First-principles data

- Mn₆Fe₅Ge [Cmmm]: PBEsol+DMFT calculated E_gap 0.00 eV
- PtSe2Br2 [C2/m], sheet, 2 layers: evGW0@r²SCAN calculated E_gap 1.85 eV
- CuAg₃Bi₂O₈ [P1̄]: DFT (PBEsol) average bond length from Ag to its 4 closest atoms 2.062 angstrom
- Cu₄Zn₅ [I4/mmm]: SevenNet-l3i5 (machine-learned potential) (remark: doubtful: it relaxed to a cell whose proportions differ from the given one's by over 8%) E_f -0.11 eV atom⁻¹
- SrZnOTe [P63mc], (11-20) surface, 10.4 Å film: HISS IP 5.37 eV
- KLi₂As [Pmmn]: TASK calculated E_gap 2.83 eV
- Pt2AuCu [P63/mmc], (11-20) surface, 6.9 Å film: DFT (PBEsol) E_vac − EF 4.96 eV
- Sc₆PtSn₂ [P31m]: r2SCAN meta-GGA lattice parameter along the a axis 8.021 angstrom, c-axis length 3.645 angstrom
- Pb₂O₃(0 0 1) slab [Pnma], film thickness 8.8 Å: HSE06 hybrid DFT average nearest-neighbor distance ⟨dNN⟩ 2.128 angstrom, slab thickness between the outermost nuclei 7.604 angstrom, minimum atomic pair distance r_min 2.026 angstrom
- W₄Rh₅Zn [P4/mmm]: DFT (PBEsol) lowest optical-branch frequency at the BZ center (negative for an imaginary mode) 55.14 cm⁻¹
- ZnSn₂ [Fm3̄m], point defect Snᵢ⁰, supercell of 24 atoms, under tin-rich conditions: DFT (PBEsol) (remark: doubtful) defect formation enthalpy ΔHf 1.43 eV
- Ir₂ZnGa [Fm3̄m], point defect V_Ga⁰, pure-element reservoirs, 32-atom supercell: r²SCAN+SOC (remark: doubtful) defect formation enthalpy ΔHf 3.37 eV
- NaRuPb2O6 [P21/c], (001) surface, 16.1 Å film: HSE06 hybrid DFT density of states within about 0.2 eV of the Fermi energy 0.101 states/eV per atom, spin polarization near the Fermi level -32.94 %, max. atomic spin moment ms 1.445 μB
- NaSbS₂, (001)-oriented slab, thickness ~11 Å, Li replacing the outermost Na atoms: HSEsol IP 5.33 eV
- Hf₂FeCu(1 1 0) slab [Fm3̄m], film thickness 4.5 Å: HSE06 hybrid DFT density of states within about 0.2 eV of the Fermi energy 0.642 states/eV per atom, spin polarization near the Fermi level 36.31 %, max. atomic spin moment ms 2.322 μB
- YPd₂Ge₂ [I4/mmm]: DFT (PBEsol) density of states within about 0.2 eV of the Fermi energy 0.525 states/eV per atom
- Ba₃Sr₂Pd [Immm], point defect In_Pd, 16.7% In-doped: BEEF-vdW density of states within about 0.4 eV of the Fermi energy 1.194 states/eV per atom
- La₂Te₅ [P2₁/m], point defect P_Te (site 5 of 5), substitution level 1/20: vdW-DF-cx (remark: doubtful: it includes the strain energy of another functional's geometry) substitution energy E_sub 1.16 eV
- Hf₃Ge₂ [P4/mbm], point defect Ru_Hf (6-fold site), substitution level 1/18: DFT (PBEsol) density of states within about 0.4 eV of the Fermi energy 0.609 states/eV per atom
- TiNb₂Ru₄Al [R3̄m], point defect V_Ru⁰ (next to 3 Al, 4 Nb and 1 Ti), supercell of 32 atoms: r²SCAN+SOC density of states within about 0.4 eV of the Fermi energy 0.342 states/eV per atom
- YB₆ [Pm3̄m]: r²SCAN+rVV10 density of states within about 0.4 eV of the Fermi energy 0.117 states/eV per atom
- Sc4AuGa3 [P4/mmm], (110) surface, 7.1 Å film: HSE06 hybrid DFT calculated E_gap 0.00 eV
- Mg₂GeO₄ [Fd3̄m], point defect Br_O, substitution level 1/32: DFT (PBEsol) net magnetic moment of the simulation cell (spin only) 0.926 μB, max. atomic spin moment ms 0.131 μB
- TiSi₆C₇ [Imm2], point defect Ge_Si (site 1 of 3), 16.7% Ge-doped: r2SCAN meta-GGA calculated width of the largest electronic gap close to EF 1.346 eV, calculated ε(lowest unoccupied) − ε(highest occupied) 1.346 eV
- V₅Mo₇ [C2/m]: HSE12s calculated E_gap 0.00 eV
- Cs₂CdGeS₃O [P1]: DFT (PBEsol) (remark: doubtful: the cell and its end members may not have kept one structure) mixing enthalpy with respect to I4̄ Cs₂CdGeO₄ and I4̄ Cs₂CdGeS₄ 8.134 meV per atom
- Na2AgAuTe2 [P-6m2], (11-20) surface, 9.3 Å film: HSE06 hybrid DFT IP 5.80 eV
- Ba₄Mg₅La [P4/mmm], point defect Ba_La⁰, pure-element reservoirs, 40-atom supercell: PET-OMat-S (machine-learned potential) defect formation enthalpy ΔHf 0.15 eV
- ZrICl [Cm]: PET-OMat-S+D3(BJ) (machine-learned potential) volume per atom 27.4 A^3/atom
- CdBiS₂Cl [C2/m]: MS-PBEl electron effective mass m* 0.37 m_e
- Y₂Pd₆Sb₃ [P31m], point defect Sn_Sb, substitution level 1/9: r2SCAN meta-GGA lattice parameter along the a axis 7.661 angstrom, c-axis length 4.451 angstrom, avg. dopant–NN distance (5 neighbors) 2.599 angstrom, lattice volume change on a per-atom basis -0.104 %
- Mn3Co2IrSi6 [C2/m]: BEEF-vdW calculated E_gap 0.00 eV